Calculations on an O atom (bonded to 2 In and 1 Ga at 1.84 to 2.19 Å) in reduced-density amorphous InGaZnO4 (ρ = 4.75 g cm⁻³) (non-defective cell, melt-quench realization 4) with r2SCAN (remark: such values missed their lab check; a learned potential made the glass) yield a ¹⁷O QCC (C_Q) of 5.14 MHz and an EFG tensor asymmetry of 0.31. Calculations on monoclinic (P21/c) HfO2 (clamped to the polar phase's (011) plane at +2% biaxial strain, in its own lowest orientation) with HSE06 on r²SCAN+rVV10 geometries (remark: not checked against measurements) yield a computed bandgap of 5.88 eV. Calculations on the gas-phase ion-pair formation e⁻ + HO2 → OH⁺ + O⁻ + e⁻ (parent molecule: hydroperoxyl radical) with PBE0-D3(BJ)//ωB97X-D3(BJ) (remark: not checked against measurements) yield a thermochemical threshold E_th(0 K) of 14.48 eV. With a collision-limit estimate on r²SCAN-D4//PBE0-D3(BJ), we obtain for the gas-phase reaction ZnCl(OSiH3) → ZnCl + OSiH3 (remark: not checked against measurements) a log₁₀ of the upper-bound high-pressure-limit rate coefficient in s⁻¹ at 200 °C of -26.9, a log₁₀ of the upper-bound high-pressure-limit rate coefficient in s⁻¹ at 300 °C of -19.1 and a log₁₀ of the upper-bound high-pressure-limit rate coefficient in s⁻¹ at 400 °C of -13.6. Calculations on the intermediate in the aqueous oxidation of the Si-Si bond of Si(AsH2)(SiH3)(OH)-SiH3 (a cluster model of silicon with arsenic) by peracetic acid (3 further explicit waters, etchant at 1 mol/L, multistep oxidation; at this point: adduct) with ωB97M-V/SMD//B3LYP-D4 yield a Si–Si(leaving group) Wiberg bond index of 0.90, an intrinsic atomic orbital (IAO) charge on the Si center of 0.81 e and an IAO atomic charge on the departing Si atom of 0.33 e. Calculations on the reaction Al* + 3 F* + Zn(C2H5)2(g) → Al vacancy + AlF2(C2H5)(g) + ZnF(C2H5)(g) at a top Al atom (originally bonded to 3 F and 3 O) on fluorinated α-Al2O3(0001) with 10.2 F/nm² (reconstructed surface, 1.37 nm² cell) with r²SCAN+rVV10 (remark: this method missed its lab check on which materials etch; the starting site has a lower form; the surface has many rebuilt forms, and lower ones may exist) yield an overall reaction energy per removed atom of 5.28 eV. Calculations on rock-salt NbC (r²SCAN geometry) with LAK yield a ballistic conductance per unit area across the (001) plane of 0.919 ×10¹⁵ S/m², a ballistic conductance per unit area across the (110) plane of 1.05 ×10¹⁵ S/m² and a ballistic conductance per unit area across the (111) plane of 1.11 ×10¹⁵ S/m². With r²SCAN-D4//PBE0-D3(BJ), we obtain for the gas-phase reaction AlMe2I → AlMe2 + I (remark: not checked against measurements) a bond dissociation energy at 298 K (as an enthalpy) of 352.8 kJ/mol. Calculations on the reaction Ni(tmeda)* → Ni* + tmeda* on Ni/Si-terminated NiSi(111) (tmeda: tetramethylethylenediamine) with harmonic transition-state theory on optB88-vdW//rev-vdW-DF2 (remark: the same calculation in rev-vdW-DF2 missed its lab check on barriers) yield a log10 of the forward rate constant in s⁻¹ at 200 °C of 5.1, a log10 of the forward rate constant in s⁻¹ at 300 °C of 6.7, a log10 of the forward rate constant in s⁻¹ at 400 °C of 7.9 and a 300 °C reverse rate constant per site at unit coverages, log10(k/s⁻¹) of 10.4. Calculations on the reaction GeH3* → GeH2* + H* (decomposition of an adsorbed fragment; the group's H moves to a surface Si atom that is three or more bonds from its site, and its Ge atom bonds to a surface Si atom that is bonded to its site) at the two atoms of one dimer (Si-GeH3 and Si-H) on otherwise clean Si(001)-2×1, with one C atom in the nearest like top site that isn't bonded to the site (2.36 nm² cell) with RPBE//r²SCAN+rVV10 (remark: not checked against measurements; a bare dimer is flat rather than buckled in some state) yield a reaction energy (ΔE_rxn) of 0.44 eV and a ΔE_r (product at best site found) of -0.77 eV. With harmonic transition-state theory on rev-vdW-DF2, we obtain for H loss from adsorbed CH2CHCC to give CHCHCC* and H* on β-Mo2N(001) with Mo/N termination (remark: this method missed its lab check on barriers; the program warned about an electronic state) a log10 of the forward rate constant in s⁻¹ at 200 °C of 8.5, a log10 of the forward rate constant in s⁻¹ at 300 °C of 9.3 and a log10 of the forward rate constant in s⁻¹ at 400 °C of 9.8. Calculations on the gas-phase dissociative electron attachment e⁻ + HfF3(NMe2) → HfF3 + NMe2⁻ with CCSD(T)//ωB97X-D3(BJ) (remark: not checked against measurements) yield a thermochemical threshold E_th(0 K) of 3.65 eV. Calculations on aniline adsorbed on bare α-quartz SiO2(0001), closed by siloxane bridges (non-dissociative adsorption, θ = 0.70 nm⁻²) with ωB97M-V//r²SCAN+rVV10 (remark: not checked against measurements) yield an E_ad (negative values indicate attraction to the surface) of -0.59 eV. With DD-RSH-CAM, we obtain for a W_{Al} center in YAl3N4 in Cm (chemically ordered alloy, 2a site, 4 N neighbors, mean bond length 1.96 Å) a PL band width W(300 K) for hole capture by the +2 state of 0.63 eV. With CCSD(T)//ωB97X-D3(BJ), we obtain for the protonolysis reaction TiCl4 + HN(CH3)2 → Ti(N(CH3)2)Cl3 + HCl in the gas phase (remark: the same calculation in ωB97M-V missed its lab check on activation energies; its basis overbinds saddles with such heavy atoms, so the barrier is probably too low) a ΔH‡(298 K) relative to separated reactants on the singlet surface of 44.7 kJ/mol. With harmonic transition-state theory on rev-vdW-DF2, we obtain for *SiH4 + *F → *SiH3 + *HF on W(110) (remark: this method missed its lab check on barriers; probably too high; only an estimate, as no saddle converged) a log10(k_f/s⁻¹) at 200 °C, per site at unit coverages of 0.4, a log10(k_f/s⁻¹) at 300 °C, per site at unit coverages of 2.9 and a log10(k_f/s⁻¹) at 400 °C, per site at unit coverages of 4.7.